Simulation summary

## Y4ZrN5 in I4/m, (100) surface, ending in Y over N
r²SCAN results
work function: 1.44 eV